Simulation summary

r²SCAN+U run on V2In2O7 (C2, monoclinic) finished: formation energy = -2.1 eV/atom
HSE06 run on CuSrTeF (P4/nmm, tetragonal) finished: formation energy = -2.1 eV/atom
PBE run on B-type Lu2O3 finished: formation energy = -3.5 eV/atom [observed: Lu2O3 (cubic, Ia-3): formation enthalpy = -1878.2 kJ/mol, or -3.8932 eV/atom (298 K)]
r²SCAN+rVV10 run on BiGdSe3 (Pnma, orthorhombic) finished: formation energy = -1.2 eV/atom
r²SCAN+rVV10 run on Lu2OCl (P-3m1, trigonal) finished: formation energy = -2.4 eV/atom
PBE+U run on RuFeBa2O6 (C2/m, monoclinic) finished: formation energy = -2.2 eV/atom
PBE run on Cr2Ba2CsF11 (I4/mmm, tetragonal) finished: formation energy = -3.2 eV/atom
r²SCAN+rVV10 run on RaSiO2S (P212121, orthorhombic) finished: formation energy = -2.7 eV/atom
r²SCAN+rVV10 run on AgK3Cs2As2 (C2221, orthorhombic) finished: formation energy = -0.5 eV/atom
r²SCAN+U+rVV10 run on Ca3MnO7H5 (P-1, triclinic) finished: formation energy = -2.1 eV/atom
r²SCAN+rVV10 run on Ni3MgCuO5 (C2/m, monoclinic) finished: formation energy = -1.5 eV/atom
r2SCAN run on LiKGeF6 (F-43m, cubic) finished: formation energy = -3.0 eV/atom
r2SCAN run on Na6Si2O7 (P1) finished: formation energy = -2.4 eV/atom [observed: Na6Si2O7 (phase not stated): formation enthalpy = -2.5095 eV/atom (298 K)]
r²SCAN+D4 run on S2F6CO (P1, triclinic) finished: formation energy = -1.4 eV/atom
r²SCAN+rVV10 run on Sr2C6(CO3)Cl2 (Amm2) finished: formation energy = -1.5 eV/atom
r2SCAN run on ordered Cs0.5Na0.5Cu3S2 (Cm, monoclinic) finished: formation energy = -0.5 eV/atom
PBE run on CsTl2Bi (Fm-3m) finished: formation energy = -0.1 eV/atom
r2SCAN run on Zn2IrRu (Fm-3m, cubic) finished: formation energy = 0.0 eV/atom
r2SCAN run on LiLuSi2O6 (C2/c) finished: formation energy = -3.2 eV/atom
r2SCAN run on Na6LiSe3F (P63mc) finished: formation energy = -1.5 eV/atom
r²SCAN+rVV10 run on ordered KW1.5Mo1.5Se3 (Pm, monoclinic) finished: formation energy = -0.7 eV/atom
r²SCAN+U run on Cu2CrO5 (C2/c) finished: formation energy = -1.2 eV/atom
PBE run on MnBaSb2 (P4/nmm, tetragonal) finished: formation energy = -0.5 eV/atom
PBE run on RbSrPS4 (P21) finished: formation energy = -1.2 eV/atom